* AgBa2Zn3 (space group Cm): r²SCAN plasma frequency 3.62 eV, rms Fermi velocity 4.22 ×10⁵ m/s, resistivity times mean free path 17.3 ×10⁻¹⁶ Ω m², lowest plasma frequency 3.37 eV, highest plasma frequency 3.93 eV, resistivity times mean free path along best axis 16.3 ×10⁻¹⁶ Ω m²
* Lu5Pt3 (space group P63/mcm): r²SCAN interband ε2 (0.5 eV) 70, interband ε2 (0.75 eV) 50, interband ε2 (1 eV) 40, interband ε2 (1.25 eV) 34, interband ε2 (1.5 eV) 27, interband ε2 (2 eV) 19
* C18H16N2O2 (space group Pnc2): r²SCAN+rVV10 quadrupole coupling size (N) 4.80 MHz, highest NQR line (N) 3.63 MHz
* Ag2AuGeSe4 (space group I-4): r²SCAN+rVV10 mean Bader charge (Ag) 0.35 e, mean Bader charge (Au) 0.07 e, mean Bader charge (Ge) 0.98 e, mean Bader charge (Se) -0.44 e
* C32H37BrO5 (space group P1): r²SCAN+rVV10 hole mass (at 8° from [110]) 20 m_e, hole mass (at 20° from [1−10]) 32 m_e
* Al2CaZn2 (space group I4/mmm): r²SCAN interband ε2 (0.5 eV) 25, interband ε2 (0.75 eV) 23, interband ε2 (1 eV) 12, interband ε2 (1.25 eV) 10, interband ε2 (1.5 eV) 9.8, interband ε2 (2 eV) 23
* Co2Ga5Sc4 (space group P2/m): r²SCAN mean Bader basin volume (Sc) 11.3 Å³, mean Bader basin volume (Co) 17.4 Å³, mean Bader basin volume (Ga) 21.8 Å³
* NbVMo4 (space group P4/mmm): r²SCAN mean Bader charge (Nb) 0.59 e, mean Bader charge (V) 0.69 e, mean Bader charge (Mo) -0.32 e